- a-InGaO (In:Ga = 1:1), In atom (bonded to 5 O and 1 H; to 6 O without the defect; 1.97 Å from the defect) at an O vacancy holding one H (charge -1; as H on metal; the missing O was bonded to 4 In; nearest metals In at 2.0 Å, In at 2.1 Å, In at 2.3 Å, In at 2.4 Å and In at 3.8 Å): r²SCAN (remark: not checked against measurements; a learned potential made the glass; it may ionize in a larger cell; metals trap two of the electrons, and in HSE06 such forms are almost never as stable as charge +1; without the cell's charged background, about 0.2 eV higher per unit of positive charge; with the core hole its sign may differ) In 1s binding energy shift without final-state effects, relative to the In average in the defect-free film 0.02 eV, initial-state contribution to the In 1s binding energy shift, referenced to the same atom with no defect present 0.33 eV
- a-InGaO (In:Ga = 2:1), In atom (bonded to 6 O; 3.72 Å from the defect) at an O vacancy (charge +2; the missing O was bonded to 3 In and 1 Ga; nearest metals In at 2.4 Å, Ga at 2.5 Å, In at 2.5 Å, In at 2.6 Å and Ga at 3.3 Å): r²SCAN (remark: not checked against measurements; a learned potential made the glass; includes a lasting rearrangement of the glass; without the cell's charged background, about 0.2 eV higher per unit of positive charge; with the core hole its sign may differ) In 1s binding energy shift without final-state effects, relative to the In average in the defect-free film 0.23 eV, initial-state contribution to the In 1s binding energy shift, referenced to the same atom with no defect present -0.21 eV
- amorphous InGaZnO_x (In/Ga/Zn molar ratio 2/1/1), In atom (bonded to 5 O; 3.33 Å from the defect) at an O vacancy (charge +2; the missing O was bonded to 1 In and 2 Ga; nearest metals Ga at 1.7 Å, Ga at 2.2 Å, In at 2.3 Å, Zn at 3.1 Å and In at 3.3 Å): r²SCAN (remark: not checked against measurements; a learned potential made the glass; includes a lasting rearrangement of the glass; without the cell's charged background, about 0.2 eV higher per unit of positive charge; with the core hole its sign may differ) In 1s binding energy shift without final-state effects, relative to the In average in the defect-free film -0.35 eV, initial-state contribution to the In 1s binding energy shift, referenced to the same atom with no defect present -0.42 eV
- amorphous InGaZnO_x (In/Ga/Zn molar ratio 1/4/1), In atom (bonded to 5 O; 3.10 Å from the defect) at interstitial H (charge -1; as a hydroxyl; nearest metals Ga at 2.4 Å, Ga at 2.5 Å, Ga at 2.6 Å, Ga at 3.0 Å and In at 3.1 Å): r²SCAN (remark: not checked against measurements; a learned potential made the glass; metals trap two of the electrons, and in HSE06 such forms are almost never as stable as charge +1; without the cell's charged background, about 0.2 eV higher per unit of positive charge; with the core hole its sign may differ) In 1s binding energy shift without final-state effects, relative to the In average in the defect-free film 0.00 eV, initial-state contribution to the In 1s binding energy shift, referenced to the same atom with no defect present 0.13 eV
- a-In2O3, In atom (bonded to 5 O; 3.99 Å from the defect) at interstitial H (charge +1; as a hydroxyl; nearest metals In at 2.4 Å, In at 2.7 Å, In at 2.7 Å, In at 2.8 Å and In at 2.8 Å): r²SCAN (remark: not checked against measurements; a learned potential made the glass; without the cell's charged background, about 0.2 eV higher per unit of positive charge; with the core hole its sign may differ) In 1s binding energy shift without final-state effects, relative to the In average in the defect-free film 0.34 eV, initial-state contribution to the In 1s binding energy shift, referenced to the same atom with no defect present 0.01 eV
- amorphous InGaZnO_x (In/Ga/Zn molar ratio 10/1/1), In atom (bonded to 5 O; 3.77 Å from the defect) at interstitial H (charge +1; as a hydroxyl; nearest metals In at 2.6 Å, Ga at 2.7 Å, In at 2.7 Å, In at 3.3 Å and In at 3.4 Å): r²SCAN (remark: not checked against measurements; a learned potential made the glass; includes a lasting rearrangement of the glass; without the cell's charged background, about 0.2 eV higher per unit of positive charge; with the core hole its sign may differ) In 1s binding energy shift without final-state effects, relative to the In average in the defect-free film -0.14 eV, initial-state contribution to the In 1s binding energy shift, referenced to the same atom with no defect present -0.06 eV
- reduced-density amorphous InGaZnO4 (ρ = 5.53 g cm⁻³), In atom (bonded to 6 O; 3.21 Å from the defect) at an O vacancy with one H 2.2 Å away (charge -1; as H on metal; the missing O was bonded to 2 In and 1 Ga; the metals nearest to the vacant site are In at 1.4 Å, In at 1.9 Å, Ga at 2.9 Å, Zn at 3.0 Å and Ga at 3.1 Å): r²SCAN (remark: not checked against measurements; a learned potential made the glass; it may ionize in a larger cell; metals trap two of the electrons, and in HSE06 such forms are almost never as stable as charge +1; without the cell's charged background, about 0.2 eV higher per unit of positive charge; with the core hole its sign may differ) In 1s binding energy shift without final-state effects, relative to the In average in the defect-free film -0.17 eV, initial-state contribution to the In 1s binding energy shift, referenced to the same atom with no defect present -0.07 eV
- a-InZnO (In:Zn = 1:1), In atom (bonded to 6 O; 2.73 Å from the defect) at an O vacancy with one H 2.2 Å away (charge -1; as H on metal; the missing O was bonded to 2 In and 1 Zn; the metals nearest to the vacant site are In at 1.6 Å, In at 1.8 Å, Zn at 2.3 Å, In at 3.2 Å and In at 3.3 Å): r²SCAN (remark: not checked against measurements; a learned potential made the glass; the structure isn't a minimum in HSE06; it may ionize in a larger cell; metals trap two of the electrons, and in HSE06 such forms are almost never as stable as charge +1; without the cell's charged background, about 0.2 eV higher per unit of positive charge; with the core hole its sign may differ) In 1s binding energy shift without final-state effects, relative to the In average in the defect-free film -0.49 eV, initial-state contribution to the In 1s binding energy shift, referenced to the same atom with no defect present 0.14 eV